Calculated properties

Calculations on GaN with dual cation substitution by Mg (6.25%) and W (2.08%) in the layered-hexagonal (h-BN-type) phase, layers held planar (cell and ions relaxed to zero stress, single Ga44Mg3WN48 SQS cell) with DFT (LDA) (remark: not checked against measurements) yield an E − E_wz of 406.1 meV per formula unit.

Calculations on sphalerite-structure GaN:(Li,Ti) with 2.08 at.% Li and 4.17 at.% Ti relative to all cations (cell and ions relaxed to zero stress, single Ga45Ti2LiN48 SQS cell) with DFT (LDA) (remark: not checked against measurements) yield an E − E_wz of 18.5 meV per formula unit.

With DFT (r2SCAN), we obtain for rock salt Zn0.67Mg0.33O with Li on 8.33% of the cation sites and compensating vacancies on 4.17% of the O sites (stress-free, one quasi-random Zn28Mg16Li4O46 cell) (remark: the same calculation in r2SCAN+rVV10 missed its lab check) an E − E_wz of 10.5 meV per formula unit.

Calculations on zinc blende AlN with Sr on 8.33% of the cation sites and Hf on 8.33% of the cation sites (stress-free, one quasi-random Al40Sr4Hf4N48 cell) with DFT (PBEsol) (remark: not checked against measurements) yield an E − E_wz of 49.0 meV per formula unit.

With HSE06 on r2SCAN+rVV10 geometries, we obtain for Si-doped rocksalt Zn0.67Mg0.33O with Si on 4.17% of cation sites and charge-compensating cation vacancies on 4.17% (cell and ions relaxed to zero stress, single Zn28Mg16Si2O48 SQS cell) (remark: the same calculation in r2SCAN+rVV10 missed its lab check) an E − E_wz of 74.8 meV per formula unit.

Calculations on B1-phase ZnO with Mn occupying 8.33% of cation sites (cell and ions relaxed to zero stress, single Zn44Mn4O48 SQS cell) with DFT (PBEsol) (remark: the same calculation in r2SCAN+rVV10 missed its lab check; a structure has almost no gap, so the k-mesh may be too coarse) yield an E − E_wz of 208.9 meV per formula unit.

With DFT (LDA), we obtain for sphalerite-structure Al0.75Sc0.25N:(Mg,Ti) with 8.33 at.% Mg and 8.33 at.% Ti relative to all cations (cell and ions relaxed to zero stress, single Al28Sc12Ti4Mg4N48 SQS cell) (remark: not checked against measurements) an E − E_wz of 112.2 meV per formula unit.

With r2SCAN+rVV10, we obtain for NaCl-type GaN with 4.17% Ca and 4.17% Sn substitution on the cation sublattice (cell and ions relaxed to zero stress, single Ga44Ca2Sn2N48 SQS cell) (remark: this method missed its lab check) an E − E_wz of 781.3 meV per formula unit.

With DFT (PBEsol), we obtain for layered hexagonal (held flat) BeO with Zn on 8.33% of the cation sites (stress-free, one quasi-random Be44Zn4O48 cell) (remark: not checked against measurements) an E − E_wz of 278.1 meV per formula unit.

With r2SCAN+rVV10, we obtain for sulfur-substituted Zn0.67Mg0.33O in the layered hexagonal structure held planar, with 2.08% of anion sites occupied by S (cell and ions relaxed to zero stress, single Zn32Mg16O47S SQS cell) (remark: not checked against measurements) an E − E_wz of 59.0 meV per formula unit.

Calculations on layered hexagonal (held flat) ZnO with Li on 25% of the cation sites and Al on 25% of the cation sites (stress-free, one quasi-random Zn24Li12Al12O48 cell) with DFT (LDA) (remark: not checked against measurements) yield an E − E_wz of 47.3 meV per formula unit.

Calculations on yttrium-doped zinc blende ZnO, 12.5% of cation sites, with vacancy compensation on 6.25% of cation sites (cell and ions relaxed to zero stress, single Zn39Y6O48 SQS cell) with r2SCAN+rVV10 (remark: not checked against measurements) yield an E − E_wz of 11.0 meV per formula unit.